First-principles data

tetragonal chromium oxide trifluoride (CrOF3) [#76] by r²SCAN+U → averaged Cr self-IFC 713 N/m, averaged O self-IFC 332 N/m, averaged F self-IFC 159 N/m
monoclinic Bi6CoO8(SO4)2 [#5] by r²SCAN+U → averaged Bi self-IFC 214 N/m, averaged Co self-IFC 181 N/m, averaged S self-IFC 1164 N/m, averaged O self-IFC 250 N/m
orthorhombic AgNi2CoF8 [#65] by r²SCAN+U → averaged Ag self-IFC 194 N/m, averaged Ni self-IFC 204 N/m, averaged Co self-IFC 228 N/m, averaged F self-IFC 106 N/m
rhombohedral Ba3YScS6 [#167] by r²SCAN+rVV10 → averaged Ba self-IFC 73 N/m, averaged Y self-IFC 145 N/m, averaged Sc self-IFC 149 N/m, averaged S self-IFC 94 N/m
rhombohedral Sr2CuO2Cl [#166] by r2SCAN → averaged Sr self-IFC 117 N/m, averaged Cu self-IFC 208 N/m, averaged O self-IFC 174 N/m, averaged Cl self-IFC 44 N/m
triclinic BaAu2SiSe3S [#1] by r²SCAN+rVV10 → averaged Ba self-IFC 45 N/m, averaged Au self-IFC 106 N/m, averaged Si self-IFC 247 N/m, averaged Se self-IFC 136 N/m, averaged S self-IFC 146 N/m
BaMo(BO3)2 [P-1] by r²SCAN+U → averaged Ba self-IFC 81 N/m, averaged Mo self-IFC 474 N/m, averaged B self-IFC 606 N/m, averaged O self-IFC 322 N/m
monoclinic ScSeS [#12] by r2SCAN → averaged Sc self-IFC 121 N/m, averaged Se self-IFC 114 N/m, averaged S self-IFC 111 N/m
rhombohedral Mg2ZnRuO6 [#146] by r2SCAN → averaged Mg self-IFC 158 N/m, averaged Zn self-IFC 139 N/m, averaged Ru self-IFC 567 N/m, averaged O self-IFC 193 N/m
orthorhombic Gd3GaO6 [#36] by r2SCAN → averaged Gd self-IFC 228 N/m, averaged Ga self-IFC 357 N/m, averaged O self-IFC 178 N/m
NiU2O6 [P321] by r²SCAN+U → averaged Ni self-IFC 174 N/m, averaged U self-IFC 427 N/m, averaged O self-IFC 152 N/m
Mg2Co3O8 [P-1] by r²SCAN+U → averaged Mg self-IFC 130 N/m, averaged Co self-IFC 565 N/m, averaged O self-IFC 257 N/m
cubic Mn4P6N12S [#217] by r2SCAN → averaged Mn self-IFC 145 N/m, averaged P self-IFC 765 N/m, averaged N self-IFC 445 N/m, averaged S self-IFC 131 N/m
orthorhombic Rb2NaAlAs2 [#72] by r²SCAN+rVV10 → averaged Rb self-IFC 29 N/m, averaged Na self-IFC 45 N/m, averaged Al self-IFC 123 N/m, averaged As self-IFC 95 N/m
tetragonal MgP [#136] by r2SCAN → averaged Mg self-IFC 95 N/m, averaged P self-IFC 152 N/m
orthorhombic NiC6N2H4Br2 [#26] by r²SCAN+rVV10 → averaged Ni self-IFC 143 N/m, averaged C self-IFC 817 N/m, averaged N self-IFC 678 N/m, averaged H self-IFC 232 N/m, averaged Br self-IFC 64 N/m